First-principles data

At the HSE level, the (110) surface of Pt4PdZn5 (P4/mmm) (8.0 Å film) shows a work function of 4.50 eV.
According to optB88-vdW, the (100) Ag1 Ba1 Na1 Se4 Sn1 surface (No. 82) (11.1 Å thick layer) has an ionization energy of 5.79 eV.
According to r2SCAN+rVV10, CoNiInSb (Pmma) has a cell volume per atom of 17.0 Å³ per atom.
According to Stillinger-Weber (force field), the (010) Cd3 Hg2 S2 Te3 surface (No. 8) (8.8 Å thick layer) has a surface energy per unit area of 0.58 J/m2.
At the GGA-PBEsol level, a neutral bromine-site vacancy (V_Br) in Rb4PbBr6 (rubidium lead bromide) (No. 167) (44-site supercell) shows a calculated max. energy gap near E_F of 2.368 eV and a calculated energy separation between the highest filled and lowest empty states of 0.740 eV.
At the PET-OMat-S (machine-learned potential) level, ScAlAs2S8 (P-4) shows a cell volume per atom of 26.9 Å³ per atom.
According to r²SCAN, substitutional bismuth on the lead site (Bi_Pb) in PbTe3 (lead telluride) (No. 129) (substituted fraction x = 1/8) has a substitution energy E_sub of 0.28 eV.
At the HSE level, a neutral Sc vacancy in Sc4CdZnO8 (F-43m) (28-atom cell, from the pure elements) (remark: doubtful: it includes the strain energy of another functional's geometry) shows an E_form of 14.65 eV.
At the r²SCAN level, Al3 Fe4 Ga1 Ir4 Mn4 (No. 215) shows a N(E) within ~0.4 eV of E_F of 0.662 states/eV per atom, a spin polarisation of the electronic states near the Fermi level of -51.00 %, a maximum phonon frequency at Γ (simulation cell) of 340.0 cm^-1, a highest spin moment of any atom of 3.629 μB, an orbital contribution to the magnetic moment of the most magnetic element of 0.050 μB and a FeIrMnGa–FeIrMnAl mixing energy (F-43m endmembers as reference) of -1.808 meV atom⁻¹.
At the SOGGA level, Sc substituting for W in triclinic CuWO4 (P-1) (1 in 4) (remark: not the ground state) shows a calculated energy separation between the highest filled and lowest empty states of 0.000 eV.
According to r2SCAN+D3(BJ), substitutional chlorine on the sulfur site (Cl_S) (next to 2 Ta and 1 V) in Ta2MoVS8 (tantalum molybdenum vanadium sulfide) (No. 25) (12.5% Cl substitution) has a cell length a of 3.239 Å, a unit cell dimension b of 12.24 Å, a lattice constant c of 5.651 Å, an avg. dopant–NN distance (3 neighbors) of 2.527 Å and an atomic volume change ΔΩ/Ω_0 of -0.163 %.
According to HSE, the (100) intermetallic VPd5 surface (No. 65) (3.8 Å thick layer) (remark: doubtful: it includes the strain energy of another functional's geometry) has a surface energy per unit area of 1.49 J/m2.
According to HSE, the (10-10) intermetallic WCo4Al surface (No. 164) (8.0 Å thick layer) has a net magnetization of 1.34 μ_B/atom.
According to BLYP, a (110) film of NbRhAl2 (about 8 Å thick (on the ordered crystal's own axes), with Ru for the outermost Al) has a work function of 4.15 eV.
At the r²SCAN level, substitutional bismuth on the ruthenium site (Bi_Ru) in Ba3ZrRu2O9 (barium zirconium ruthenium oxide) (No. 194) (substituted fraction x = 1/4) shows a N(E) within ~0.4 eV of E_F of 0.409 states/eV per atom.
At the rev-vdW-DF2 level, substitutional indium on the molybdenum site (In_Mo) (site 3 of 3) in Mo3 S5 Se3 Ti1 (No. 8) (substituted fraction x = 1/6) (remark: doubtful: it includes the strain energy of another functional's geometry) shows a substitution energy E_sub of 3.37 eV.
According to r²SCAN, Ba2SrLa4O9 (barium strontium lanthanum oxide) (No. 146) has a formation enthalpy of -3.37 eV per atom.
At the r²SCAN level, substitutional zinc on the copper site (Zn_Cu) (site 1 of 2) in Cu3BiSe4 (copper bismuth selenide) (No. 31) (substituted fraction x = 1/12) shows a cell length a of 8.055 Å, a unit cell dimension b of 6.929 Å, a lattice constant c of 6.755 Å, an avg. dopant–NN distance (4 neighbors) of 2.451 Å and an atomic volume change ΔΩ/Ω_0 of 0.988 %.
According to GGA-PBEsol, ErNi4Cd (F-43m) (remark: doubtful) has a N(E) within ~0.4 eV of E_F of 1.643 states/eV per atom.
At the mBEEF level, a neutral Se vacancy (next to 3 Cd and 3 Pb) in Pb2CdSnSe4 (R-3m) (32-atom cell, from the pure elements) (remark: doubtful: it includes the strain energy of another functional's geometry) shows an E_form of 2.20 eV.
At the r2SCAN+SOC level, a neutral N interstitial in SrCoSi (P4/nmm) (24-atom cell) shows a N(E) within ~0.4 eV of E_F of 0.513 states/eV per atom.
At the OFR2 level, Ta2RuAl3 (P63/mmc) shows a N(E) within ~0.4 eV of E_F of 0.641 states/eV per atom.
At the DFT-LDA level, In3GaSe4 (indium gallium selenide) (No. 160) shows a calculated energy separation between the highest filled and lowest empty states of 0.000 eV.
At the PET-OMat-S (machine-learned potential) level, a neutral carbon-site vacancy (V_C) (site 3 of 3) in C4 O1 Zr8 (No. 115) (26-atom simulation cell, with respect to the elemental phases) shows an E_form of 2.20 eV.
According to DFT-LDA, YSi2 (P6/mmm) has a N(E) within ~0.4 eV of E_F of 0.539 states/eV per atom.
According to r²SCAN, substitutional gold on the palladium site (Au_Pd) (12-fold site) in Pd5AgSi (palladium silver silicide) (No. 123) (substituted fraction x = 1/20) has a cell length a of 3.960 Å, a lattice constant c of 6.913 Å, an avg. dopant–NN distance (12 neighbors) of 2.846 Å and an atomic volume change ΔΩ/Ω_0 of 0.631 %.
At the GGA-PBEsol level, the (010) intermetallic TaAu5 surface (No. 38) (5.6 Å thick layer) (remark: doubtful: the cells may differ in a second way, such as a distortion that only some of them made, so their differences needn't come from the stated change) shows a work function of 5.10 eV.
At the PET-OMat-S (machine-learned potential) level, a neutral platinum-site vacancy (V_Pt) in intermetallic FePtPd2 (No. 123) (32-atom simulation cell, with respect to the elemental phases) shows an E_form of 1.67 eV.
According to r²SCAN, Zr substituting for V in V (Im-3m) (1 in 32) has a N(E) within ~0.4 eV of E_F of 1.562 states/eV per atom.
At the HSE level, Pb7 Se1 Te6 (No. 139) shows a calculated max. energy gap near E_F of 1.003 eV and a calculated energy separation between the highest filled and lowest empty states of 1.003 eV.
According to GGA-PBEsol, substitutional mercury on the aluminum site (Hg_Al) (site 2 of 2) in Sc2GaAl2N5 (scandium gallium aluminum nitride) (No. 160) (substituted fraction x = 1/8) (remark: doubtful) has a total spin moment per cell of 0.375 μB and a highest spin moment of any atom of 0.058 μB.
At the r2SCAN+SOC level, Te substituting for Ir in Ba2IrO4 (I4/mmm) (1 in 5) shows a substitution energy E_sub of -0.16 eV.